When the Al_Zn defect in zincite (ZnO) (q = +1, C3v) is calculated with RPBE at r2SCAN's lattice, the mean distance from Al to 4 O neighbours (for the defect's Al) is 1.791 Å.